According to LDA, a 2D sheet of Al2SeS (No. 186) (1 monolayer) has a CBM effective mass of 0.52 m_0.